DFT results

Calculations on a Ga atom (bonded to 3 C, and to Si of the surface) of intact adsorbed GaEt3 on clean Si(100)-p(2×2) surface with asymmetric dimers (coverage = 0.85/nm2) with r2SCAN+rVV10 (remark: at best metastable, as a reacted form is lower) yield a min. Ga-C bond distance of 2.00 Å, a largest bond length d(Ga–C) of 2.04 Å, a Ga–Si bond length to the surface of 2.51 Å and a height z (z = 0 at the top heavy atom of the adsorbate-free surface) of 2.2 Å.